Computed values

With PBEsol, we obtain for Nb2TiPdSi4 (space group Pm) a computed band gap of 0.00 eV. Calculations on Cd2SO (space group P4/mmm) (biaxial ε_∥ = -0.5%, (110) plane) with PBE (remark: doubtful: the gap is so narrow that the bands may be crossed or inverted) yield a computed band gap of 0.11 eV.